WNi₂(110) surface (Immm, orthorhombic), 8.5 Å film | DFT (PBEsol) | density of states within about 0.2 eV of the Fermi level: 0.639 states/eV per atom
GeSiCSn(100) surface (Pmm2, orthorhombic), 12.6 Å film | DFT (PBEsol) | density of states within about 0.2 eV of the Fermi level: 0.140 states/eV per atom
LaScNi2Si2 (P-3m1), (11-20) surface, 8.2 Å film | HISS | density of states within about 0.2 eV of the Fermi level: 0.239 states/eV per atom
Ba₂Pt₃(110) surface (Cmce, orthorhombic), 7.3 Å film | r2SCAN+D3(BJ) | density of states within about 0.2 eV of the Fermi level: 0.470 states/eV per atom
Ir₈Cu(100) surface (I4/mmm, tetragonal), 12.1 Å film | BEEF-vdW | density of states within about 0.2 eV of the Fermi level: 1.404 states/eV per atom
Ti₂ZnSn(100) surface (I4/mmm, tetragonal), 4.0 Å film | DFT (PBEsol) | density of states within about 0.2 eV of the Fermi level: 2.119 states/eV per atom
Mg₂Y₃(101) surface (P4/mmm, tetragonal), 10.9 Å film | DFT (PBEsol) | density of states within about 0.2 eV of the Fermi level: 1.366 states/eV per atom
Ni₃B (Cmcm, orthorhombic) | hybrid DFT (HSE06) | density of states within about 0.2 eV of the Fermi level: 0.381 states/eV per atom
HfAuAg, (110) film, about 8 Å thick, with Cu for the outermost Ag | DFT (LDA) | density of states within about 0.2 eV of the Fermi level: 0.655 states/eV per atom
Au6Ag5In, (001) film, about 12 Å thick ({110} on the underlying tetragonal axes) | hybrid DFT (HSE06) (remark: doubtful) | density of states within about 0.2 eV of the Fermi level: 0.267 states/eV per atom
TiRh₂(001) surface (Pnma, orthorhombic), 15.6 Å film | hybrid DFT (HSE06) | density of states within about 0.2 eV of the Fermi level: 0.465 states/eV per atom
Mg₂Pd₃Zn₄(010) surface (C2/m, monoclinic), 7.8 Å film | MS-PBEl | density of states within about 0.2 eV of the Fermi level: 0.342 states/eV per atom
MnCo₄Ge₆(001) surface (I4̄2m, tetragonal), 12.8 Å film | DFT (PBEsol) | density of states within about 0.2 eV of the Fermi level: 0.485 states/eV per atom | spin polarisation near the Fermi level: -9.52 % | largest spin moment on one atom: 4.118 μB
ordered Zr₀.₅Ti₀.₅Pd(110) surface (P4/mmm, tetragonal), 13.0 Å film | DFT (PBEsol) | density of states within about 0.2 eV of the Fermi level: 1.047 states/eV per atom
Nb₆CP₂(110) surface (C2/m, monoclinic), 9.5 Å film | hybrid DFT (HSE06) | density of states within about 0.2 eV of the Fermi level: 0.525 states/eV per atom
Co₃Pd, film, in (0001) orientation,, about 8 Å thick, with Ni for the outermost Pd | DFT (PBEsol) | density of states within about 0.2 eV of the Fermi level: 0.807 states/eV per atom | spin polarisation near the Fermi level: -62.10 % | largest spin moment on one atom: 1.821 μB